Computed values

* LaAu2AgGa2 (P-3m1): DFT-PBEsol ΔEf -0.5 eV atom⁻¹
* intermetallic Ti2Ta5W (#5): DFT-r2SCAN calculated VBM–CBM gap 0.0 eV
* InCdCsBr2Cl4 (#5): PET-OMat-S (machine-learned potential) (remark: without LO-TO splitting) maximum zone-center phonon frequency (no LO-TO splitting) 241 cm-1
* TiSeHI (#160): DFT-r2SCAN (remark: doubtful: it includes the strain energy of another functional's geometry) ΔEf -0.8 eV atom⁻¹
* cesium rubidium gold oxide (CsRbAu2O4) (#38), at a pressure of 2 GPa: DFT-r2SCAN (remark: without LO-TO splitting) maximum zone-center phonon frequency (no LO-TO splitting) 617 cm-1
* potassium lithium mercury telluride (KLiHgTe2) (#119): N12-SX conduction-band effective mass 0.14 mₑ
* Mg2Pb2S3Se (#25): HISS+SOC calculated VBM–CBM gap 1.3 eV
* lanthanum manganese zinc nitride (La6MnZnN2) (#139): DFT-PBEsol magnetization M 0.3 μB per atom
* rock-salt SrO (Fm-3m), +0.75% uniaxial strain along [001]: DFT (LDA) calculated VBM–CBM gap 3.1 eV; vs experimental value: unstrained SrO (NaCl type, Fm-3m): band gap = 6.0 eV (approximate)
* rhodium zinc germanide (Rh2ZnGe) (#225): HSEsol calculated VBM–CBM gap 0.0 eV
* chalcopyrite cadmium silicon diarsenide: r2SCAN+D3(BJ) (remark: doubtful: it includes the strain energy of another functional's geometry) ΔEf -0.2 eV atom⁻¹; vs experimental value: formation enthalpy = -74.5 kJ/mol, or -0.193 eV/atom
* Al3InP3As (#156): GFN1-xTB (tight binding) cell volume per atom 23 Å³/atom
* strontium calcium oxide (SrCa3O8) (#3): DFT-r2SCAN ΔEf -2.1 eV atom⁻¹
* Zn6S5Se (#157): r2SCAN+D3(BJ) calculated direct gap Eg,dir 2.665 eV
* FeB-type HfSi (Pnma), at 5 GPa: DFT-r2SCAN (remark: without LO-TO splitting) maximum zone-center phonon frequency (no LO-TO splitting) 432 cm-1
* BiFePbSrO6 (#216), lattice fixed to that of SrPbFeNbO6: DFT-PBEsol (remark: doubtful) lowest zone-centre optic mode frequency (negative when imaginary) -185.8 cm-1
* Be2Cd2S3Se (#160), -1% strain applied along the [1-100] axis: DFT-PBEsol (remark: without LO-TO splitting) maximum zone-center phonon frequency (no LO-TO splitting) 612 cm-1
* intermetallic Mn3Pb (#99): DFT-r2SCAN cell volume per atom 18 Å³/atom
* cadmium zinc tin antimonide (CdZnSn2Sb4) (#82), at a pressure of 4.5 GPa: DFT-PBEsol (remark: without LO-TO splitting) maximum zone-center phonon frequency (no LO-TO splitting) 220 cm-1
* silicon ditelluride (#122): DFT-PBEsol compression modulus 17 GPa
* barium hafnium oxide (Ba4Hf3O10) (#139), +1.5% [100]/[001] shear strain: DFT-r2SCAN (remark: without LO-TO splitting) maximum zone-center phonon frequency (no LO-TO splitting) 709 cm-1
* beryllium cadmium zinc telluride (Be2CdZnTe4) (#156): SevenNet-0 (machine-learned potential) ΔEf -0.4 eV atom⁻¹
* Ba2PdCu (Amm2): MACE-MPA-0 (machine-learned potential) G_VRH 12.25 GPa, Young's modulus (Voigt–Reuss–Hill average) 30.60 GPa, ν_VRH 0.249, polycrystalline longitudinal elastic wave velocity vl 2.551 km s⁻¹, transverse wave speed cT in a polycrystalline solid 1.474 km s⁻¹, Debye characteristic temperature from elastic data 152.3 K
* barium scandium oxide (Ba2Sc2O5) (#123), lattice fixed to that of Ba2In2O5: SCAN+rVV10 calculated VBM–CBM gap 1.8 eV
* barium gold phosphide (BaAu2P4) (#70), +1% (010) biaxial strain: PET-MAD-S 1.6 (machine-learned potential) lowest zone-centre optic mode frequency (negative when imaginary) 11.86 cm-1
* Y2SSe2 (#71), under biaxial strain of +3% in the (100) plane, other dimensions fixed: DFT-r2SCAN E(ε) − E(0) 18.39 meV per atom, average in-plane stress (σxx + σyy)/2 (tensile > 0) 3.308 GPa
* intermetallic Nb2IrCu (#123): MS2 calculated VBM–CBM gap 0.0 eV
* RbCs3As4H4 (#1): DFT-r2SCAN lowest zone-centre optic mode frequency (negative when imaginary) 35.30 cm-1
* Zn5S4Se (R3m): DFT-PBEsol (remark: without LO-TO splitting) maximum zone-center phonon frequency (no LO-TO splitting) 335 cm-1
* intermetallic TaPt3 (#123): PET-MAD-S 1.6 (machine-learned potential) compression modulus 226 GPa
* scandium gallium nitride (Sc3GaN4) (#139), lattice fixed to that of Sc3InN4: r2SCAN+SOC calculated VBM–CBM gap 1.0 eV
* Sn3ZrS7Se (#156): vdW-DF3-opt1 calculated direct gap Eg,dir 1.039 eV